First-principles data

Task: estimate the HSE06//r2SCAN+rVV10 result for 4H-SiC(000-1), with one H on each top C atom, after replacing 3.1 H per nm² by Br (0.98 nm² cell) (remark: on the hexagonally stacked one of this polytype's two terraces; r2SCAN+rVV10 missed its lab check on level shifts).
Answer: vacuum-level shift ΔE_vac from the unmodified surface, with the slab-interior potential as reference 1.18 eV

Task: estimate the rev-vdW-DF2//r2SCAN+rVV10 result for initially bare GaAs(110), after adsorbing 4.4 HCl per nm² (1.35 nm² cell) (remark: r2SCAN+rVV10 missed its lab check on level shifts).
Answer: vacuum-level shift ΔE_vac from the unmodified surface, with the slab-interior potential as reference 1.06 eV